Calculated properties

Q: What does TPSS give for AlB4N5 (I-4) (+3% uniaxial strain along [001])?
A: The direction-averaged hole mass mh (harmonic mean) is 0.590 m_e, the total energy per atom referenced to zero strain is 9.537 meV/atom and the axial stress under uniaxial loading (tensile positive) is 15.55 GPa.

Q: What does r2SCAN meta-GGA give for MoAlF6 (Fm-3m) (remark: doubtful)?
A: The direction-averaged hole mass mh (harmonic mean) is 4.423 m_e.

Q: What does HSE06 hybrid DFT give for GdCaPTe (R3m)?
A: The direction-averaged hole mass mh (harmonic mean) is 0.253 m_e and the largest atomic spin magnetic moment is 6.887 μB.

Q: What does DFT-LDA give for ZnCd4S5 (I-4m2)?
A: The direction-averaged hole mass mh (harmonic mean) is 0.270 m_e.

Task: estimate the AM05 result for VInSrBaO6 (F-43m) (remark: doubtful).
Answer: direction-averaged hole mass mh (harmonic mean) 1.237 m_e

Task: estimate the HISS result for Fr2AsOF5 (I4mm) (remark: doubtful).
Answer: direction-averaged hole mass mh (harmonic mean) 2.646 m_e

Task: estimate the MS2 result for a nanosheet of Ga4TeSeS2 (-1.5% uniaxial strain along a shortest lattice vector).
Answer: direction-averaged hole mass mh (harmonic mean) 0.214 m_e

Q: What does DFT-LDA give for VSrAsO6 (P312) (remark: doubtful)?
A: The direction-averaged hole mass mh (harmonic mean) is 5.184 m_e.

Task: estimate the DFT (PBEsol) result for Cs2ScI5 (P4/mmm) (-1.5% uniaxial strain along [001]) (remark: doubtful).
Answer: direction-averaged hole mass mh (harmonic mean) 0.789 m_e

Task: estimate the r2SCAN meta-GGA result for TiZr3O8 (P-43m) (remark: doubtful).
Answer: direction-averaged hole mass mh (harmonic mean) 2.390 m_e

Q: What does r2SCAN meta-GGA give for CdZnTe2 (P-4m2) (-1.5% uniaxial strain along [110])?
A: The direction-averaged hole mass mh (harmonic mean) is 0.232 m_e, the total energy per atom referenced to zero strain is 0.792 meV/atom and the axial stress under uniaxial loading (tensile positive) is -0.490 GPa.

Q: What does r2SCAN+D3(BJ) give for C6H11NO2 (P-1) (+1.5% uniaxial strain along [010], other dimensions held) (remark: doubtful: a label or description may not fit the structure that was computed)?
A: The direction-averaged hole mass mh (harmonic mean) is 4.434 m_e and the axial stress under uniaxial loading (tensile positive) is 0.305 GPa.

Q: What does SCAN give for Na2InH5 (P4/mmm)?
A: The direction-averaged hole mass mh (harmonic mean) is 0.718 m_e.

Q: What does rSCAN give for Sr3HfMn2O9 (P-3m1)?
A: The direction-averaged hole mass mh (harmonic mean) is 1.300 m_e and the largest atomic spin magnetic moment is 2.721 μB.

Task: estimate the LAK result for In2AlN3 (P3m1) (+1.5% uniaxial strain along [0001]).
Answer: direction-averaged hole mass mh (harmonic mean) 0.401 m_e

Task: estimate the EV93 result for In2CaSiO6 (Cc) (-2.4% biaxial strain in the (001) plane) (remark: doubtful).
Answer: direction-averaged hole mass mh (harmonic mean) 2.428 m_e

Task: estimate the r2SCAN meta-GGA result for InGa4AlAs6 (Pmm2).
Answer: direction-averaged hole mass mh (harmonic mean) 0.145 m_e and median of the energy distribution of optical transitions 4.331 eV

Task: estimate the AM05 result for ZrSrSbPO8 (Cm) (on the lattice of SrZrSbAsO8) (remark: doubtful).
Answer: direction-averaged hole mass mh (harmonic mean) 4.701 m_e

Q: What does r2SCAN meta-GGA give for IrAsTe (Pca21) (-1.5% uniaxial strain along [010]) (remark: doubtful)?
A: The direction-averaged hole mass mh (harmonic mean) is 0.340 m_e.

Task: estimate the r2SCAN+D3(BJ) result for Ga4In4Se7Te (P3m1).
Answer: direction-averaged hole mass mh (harmonic mean) 0.230 m_e

Q: What does DFT (PBEsol) give for SnGeO4 (Cmmm) (-1.2% biaxial strain in the (100) plane)?
A: The direction-averaged hole mass mh (harmonic mean) is 1.320 m_e, the total energy per atom referenced to zero strain is 5.293 meV/atom and the half-trace of the in-plane stress tensor (compression negative) is -6.451 GPa.

Q: What does TASK give for Li5NI2 (Immm) (remark: doubtful)?
A: The direction-averaged hole mass mh (harmonic mean) is 4.500 m_e.

Task: estimate the DFT (PBEsol) result for Pb7S2Se2Te3 (R-3m).
Answer: direction-averaged hole mass mh (harmonic mean) 0.114 m_e

Task: estimate the r2SCAN+rVV10 result for C3H3BrN2O3 (P21/m) (remark: doubtful).
Answer: direction-averaged hole mass mh (harmonic mean) 2.674 m_e